compound, space group, system, functional, remark, conduction band minimum below the vacuum level [eV]
Pt2SSe2Te, P21, "sheet, 2 layers", rev-vdW-DF2, doubtful, 4.7
Ga4SiO8, No. 12, "(001) surface plane, thickness t = 22.6 Å", r²SCAN+D3(BJ), -, 5.1